rhombohedral Ni$_{2}$Ag$_{3}$ [R$\bar{3}$m, no. 166]; LDA; density of states N(E) averaged over approximately E$_{F}$ ± 0.2 eV: 0.885 states/eV per atom; spin polarization P close to the Fermi level: -32.35 %
orthorhombic NbW$_{3}$CN$_{3}$ [Pmm2, no. 25]; LDA; density of states N(E) averaged over approximately E$_{F}$ ± 0.2 eV: 0.379 states/eV per atom
orthorhombic ZnPt$_{2}$In [Pmm2, no. 25], at the lattice parameters of MgPt$_{2}$In; GGA-PBEsol; density of states N(E) averaged over approximately E$_{F}$ ± 0.2 eV: 0.287 states/eV per atom; mean Fermi speed: 10.22 10⁵ m/s
orthorhombic TiNbRu$_{4}$Al$_{2}$ [Pmm2, no. 25]; HSE06; density of states N(E) averaged over approximately E$_{F}$ ± 0.2 eV: 0.536 states/eV per atom